Task: estimate the optB88-vdW result for the (100) surface of Ca2IrPdZn (Imm2) (8.3 Å film) (remark: doubtful).
Answer: electronic density of states near the Fermi level (within about 0.2 eV) 0.388 states/eV per atom